## La2ZnPtO6 [P21/c]
MACE-MPA-0+D3(BJ) (machine-learned potential) results
modulus of rigidity (Hill average): 46.39 GPa
aggregate Young's modulus Y (VRH): 126.2 GPa
Poisson's ratio (Voigt–Reuss–Hill average): 0.360
longitudinal wave velocity of the polycrystalline aggregate: 5.072 km/s
polycrystalline transverse sound velocity: 2.373 km/s
Debye temperature from elastic constants: 340.2 K

## GaInP2 [P-4m2, #115], Te-on-P substitution (next to 4 In), substituted fraction x = 1/12
DFT (r2SCAN) results
remark: doubtful: the cell may not be fully relaxed
change in cell volume per atom: 4.057 %

## Au2Sn3 [R-3c], (10-11) surface, 8.8 Å film
hybrid DFT (HSE06) results
work function Φ: 4.33 eV

## (001)-oriented Pd2MgAs surface [Cmcm, #63], 10.8 Å slab
DFT (PBEsol) results
work function Φ: 4.20 eV

## Sn3Pd2Ca3 [P-1, #2], neutral vacancy on the Sn sublattice (3-fold site), vs. pure elements, 32 atoms/cell
DFT (PBEsol) results
E_f: 2.35 eV

## Zr8Ge2C3N3 [P-3m1], neutral Ge-on-N antisite (site 2 of 2), 48-atom cell
DFT (PBEsol) results
mean density of states in a window of roughly ±0.4 eV centred on E_F: 0.294 states/eV per atom

## Mo2W3Ta2 [R-3m, #166]
EAM (force field) results
lowest zone-center optical phonon frequency (negative if imaginary): 120.6 cm⁻¹

## InAuZr [P6_3/mmc, #194]
DFT (r2SCAN) results
volume: 20.4 A^3/atom

## (010)-oriented Ga2PtCa surface [Cmcm, #63], 10.1 Å slab
DFT (PBEsol) results
mean density of states in a window of roughly ±0.2 eV centred on E_F: 0.474 states/eV per atom

## CoNi3Ge2Si2 [Amm2], neutral Si vacancy (10-fold site), 32-atom cell, from the pure elements
hybrid DFT (HSE06) results
remark: doubtful: it includes the strain energy of another functional's geometry
E_f: 2.78 eV

## super-Cmcm indium antimonide, Mo-on-In substitution (site 1 of 2), substituted fraction x = 1/12
DFT (PBEsol) results
lattice parameter a: 5.971 Å
b lattice parameter: 6.161 Å
lattice constant c: 17.19 Å
average bond length at the dopant site (8 nearest neighbors): 3.021 Å
change in cell volume per atom: -3.269 %

## TaVCSe2, Br-on-Se substitution (next to 3 Ta) in a sheet, 5.56% Br substitution
DFT (PBEsol) results
mean density of states in a window of roughly ±0.4 eV centred on E_F: 0.295 states/eV per atom